Computed values

With PBEsol+DMFT, we obtain for NiPt2AgAl4 (Pmmm, No. 47) a largest lasting moment of a d shell in the paramagnet of 0.030 μB, a largest instantaneous moment of a d shell of 0.920 μB and a mass enhancement of the quasiparticles of 1.046.
With DFT (r2SCAN), we obtain for Ta4VWMn2 (P4/mmm, No. 123) (biaxially strained by +3% in the (001) plane) a strain normal to the (001) plane of -2.392 %.
With hybrid DFT (HSE06), we obtain for Be3ZnSTe3 (R3m, No. 160) a theoretical smallest direct gap of 2.554 eV, a shear modulus (Hill average) of 40.41 GPa, a Young's modulus (Hill average) of 99.97 GPa, an elastic constant C11 of 121.9 GPa, an elastic constant C12 of 34.80 GPa and an elastic constant C13 of 31.42 GPa.
With SCAN+rVV10, we obtain for TiMnPt2 (P4/mmm, No. 123) (in the unit cell of ZrMnPt2) (remark: doubtful) a net magnetic moment of 0.7 μB per atom.